Calculated properties

| formula | symmetry | functional | ΔHf [eV atom⁻¹] |
|---|---|---|---|
| ScB₃C | Cmmm | r2SCAN | -0.4 |
| Re₂C | P6₃/mmc | r2SCAN | -0.1 |